L21 TiNi$_{2}$Ga, (110) surface, 6.2 Å film; SevenNet-l3i5 (machine-learned potential); surface energy 1.33 J/m²